Formula & Symmetry & System & Theory & Remark & Energy of the lowest-lying plasmon mode for the most conducting or the mean polarization [eV] \\
\hline
Y$_{9}$Sn$_{4}$Se$_{10}$ & Cm, no. 8 & - & r2SCAN, for the best-conducting or the mean polarisation & above a zero of ε1 at 1.64 eV that is too damped to count & 15.95 \\
SrNd3Te4 & Pm-3m & - & r2SCAN, for the best-conducting or the mean polarisation & - & 1.94 \\
InWN$_{2}$ & P-6m2, no. 187 & - & r2SCAN, for the best-conducting or the mean polarisation & - & 1.88 \\
LiMgZnNb$_{3}$N$_{6}$ & C2, no. 5 & - & r2SCAN, for the best-conducting or the mean polarisation & - & 1.44 \\
Ti4ON4 & I4/m & - & r2SCAN, for the best-conducting or the mean polarisation & above a zero of ε1 at 2.09 eV that is too damped to count & 12.98 \\
Ca$_{3}$Pd & Pnma, no. 62 & - & r2SCAN, for the best-conducting or the mean polarisation & above a zero of ε1 at 5.30 eV that is too damped to count & 8.96 \\
AlHf$_{4}$S$_{8}$ & F-43m, no. 216 & - & r2SCAN+rVV10, for the best-conducting or the mean polarisation & above a zero of ε1 at 0.30 eV that is too damped to count & 20.34 \\
Al2WCN2 & R3m & - & r2SCAN, for the best-conducting or the mean polarisation & above a zero of ε1 at 0.35 eV that is too damped to count & 2.35 \\
La2TeBr2 & R-3m & - & r2SCAN+rVV10, for the best-conducting or the mean polarisation & above a zero of ε1 at 1.58 eV that is too damped to count & 2.51 \\
TmCuAsO & P4/nmm & - & r2SCAN, for the best-conducting or the mean polarisation & - & 1.94 \\
half-Heusler MgAuSn & F-43m, no. 216 & - & r2SCAN, for the best-conducting or the mean polarisation & - & 2.14 \\
YTa$_{2}$O$_{6}$ & Pmc2$_{1}$, no. 26 & wavelength: 633, thickness: 10 & r2SCAN, for the best-conducting or the mean polarisation & - & 1.86 \\